First-principles data

formula; symmetry; system; theory; remark; d_min(Ar–Se), q = +3 [angstrom]; d_min(Ar–Se), q = +2 [angstrom]
As₂Se₃; #12; argon at an interstitial site (Arᵢ); DD-RSH-CAM; "the guest may have taken a host atom's site; this charge state isn't settled"; 2.98; 2.92